Computed values

Calculations on the etch step (*Si)SiCl3 + HCl(g) → *SiH + SiCl4(g) (HCl breaking the last Si-Si back bond; once the site has reacted with 2 HCl) on Si(100)-(2×1):Cl with one Cl on each dimer atom (1.18 nm² cell) with transition-state theory on RPBE//r2SCAN+rVV10 (remark: r2SCAN+rVV10 missed its lab check on barriers; a higher saddle may lie on the way; a lower path may exist; includes the strain of a crowded layer; other bonds change too) yield a log10 of the rate of crossing the barrier in s⁻¹ (from the gas at 1 Torr, per free site, 25 °C) of -34.6, a log10 of the rate of crossing the barrier in s⁻¹ (from the gas at 1 Torr, per free site, 250 °C) of -18.5 and a log10 of the rate of crossing the barrier in s⁻¹ (from the gas at 1 Torr, per free site, 600 °C) of -9.8.